Simulation summary

crystal, symmetry, method, ΔEf [eV per atom]
Cd2Mg3Sr, "P6/mmm, hexagonal", DFT (PBEsol), -0.2
AgCu7, "Fm-3m, cubic", r2SCAN meta-GGA, 0.1